First-principles data

## CZr (Fm-3m), Rh solute, Δμi ≤ 0 and vacancy E_f ≥ 0 as the only bounds on the rich limits, no limits from other compounds
r2SCAN meta-GGA results
remark: this method missed its lab check
activation energy for C-vacancy-mediated diffusion at equilibrium under Zr-rich conditions, referenced to the most stable site: 2.48 eV
activation energy for C-vacancy-mediated diffusion at equilibrium under C-rich conditions, referenced to the most stable site: 5.45 eV

## CHf (Fm-3m), Al solute, Δμi ≤ 0 and vacancy E_f ≥ 0 as the only bounds on the rich limits, no limits from other compounds
PBEsol on r2SCAN geometries results
remark: the same calculation in r2SCAN missed its lab check
activation energy for C-vacancy-mediated diffusion at equilibrium under Hf-rich conditions, referenced to the most stable site: 3.14 eV
activation energy for C-vacancy-mediated diffusion at equilibrium under C-rich conditions, referenced to the most stable site: 6.79 eV